Simulation summary

At the r2SCAN+rVV10 level, the reaction Ta-O + HCl → Ta-Cl + H-O of one molecule with one Ta-O bond in amorphous Ta2O5 (at one 1.87 Å bond picked as typical, with the attacked Ta bonded to 6 O, and the leaving O to 2 Ta at an angle of 135° to the bond) (remark: this method missed its lab check on reaction energies; a learned potential made the glass; other bonds change too; the search is unsure in glasses with a metal; the molecule splits at another bond first; the attacked bond doesn't fully break) shows a ΔG<sub>r</sub> (T = 25 °C, p<sub>i</sub> = 1 bar for every gas) of 1.62 eV, a ΔG<sub>r</sub> (T = 400 °C, p<sub>i</sub> = 1 bar for every gas) of 2.25 eV and a ΔG<sub>r</sub> (T = 900 °C, p<sub>i</sub> = 1 bar for every gas) of 3.06 eV.

At the r2SCAN+rVV10 level, the reaction Ge-S + H2S → Ge-SH + H-S of one molecule with one Ge-S bond in vitreous GeS<sub>2</sub> (one typical bond, r = 2.21 Å, θ(Ge–S–Ge) = 98°, nearest neighbors of attacked Ge: 4 S, of leaving S: 2 Ge) (remark: this method missed its lab check on reaction energies; a learned potential made the glass) shows a ΔG<sub>r</sub> (T = 25 °C, p<sub>i</sub> = 1 bar for every gas) of 1.13 eV, a ΔG<sub>r</sub> (T = 400 °C, p<sub>i</sub> = 1 bar for every gas) of 1.67 eV and a ΔG<sub>r</sub> (T = 900 °C, p<sub>i</sub> = 1 bar for every gas) of 2.33 eV.

At the r2SCAN+rVV10 level, the reaction La-O + NH3 → La-NH2 + H-O of one molecule with one La-O bond in amorphous La2Hf2O7 (at one 2.55 Å bond picked as typical, with the attacked La bonded to 8 O, and the leaving O to 1 Hf and 3 La at angles of 101°, 111° and 115° to the bond) (remark: this method missed its lab check on reaction energies; a learned potential made the glass; other bonds change too; the search is unsure in glasses with a metal; the attacked bond doesn't fully break; includes a lasting rearrangement of the glass) shows a ΔG<sub>r</sub> (T = 25 °C, p<sub>i</sub> = 1 bar for every gas) of 1.72 eV, a ΔG<sub>r</sub> (T = 400 °C, p<sub>i</sub> = 1 bar for every gas) of 2.30 eV and a ΔG<sub>r</sub> (T = 900 °C, p<sub>i</sub> = 1 bar for every gas) of 3.03 eV.

According to r2SCAN+rVV10, the reaction Si-O + NH3 → Si-NH2 + H-O of one molecule with one Si-O bond in low-density a-SiO<sub>2</sub> (one typical bond, r = 1.61 Å, θ(Si–O–Si) = 146°, nearest neighbors of attacked Si: 4 O, of leaving O: 2 Si) (remark: this method missed its lab check on reaction energies; the glass is a bond-switching model) has a ΔG<sub>r</sub> (T = 25 °C, p<sub>i</sub> = 1 bar for every gas) of 1.49 eV, a ΔG<sub>r</sub> (T = 400 °C, p<sub>i</sub> = 1 bar for every gas) of 2.08 eV and a ΔG<sub>r</sub> (T = 900 °C, p<sub>i</sub> = 1 bar for every gas) of 2.81 eV.